First-principles data

When Co2Al3 in No. 139 is calculated with r2SCAN, the RMS Fermi velocity v_F,rms is 5.06 10⁵ m/s, the unscreened plasma frequency along a is 4.43 eV, the intraband plasma frequency for b-axis polarisation is 4.43 eV and the intraband plasma frequency for c-axis polarisation is 1.48 eV.

When TaNi3Pt4 in No. 139 is calculated with r2SCAN, the RMS Fermi velocity v_F,rms is 2.64 10⁵ m/s, the unscreened plasma frequency along a is 3.09 eV, the intraband plasma frequency for b-axis polarisation is 3.09 eV and the intraband plasma frequency for c-axis polarisation is 2.28 eV.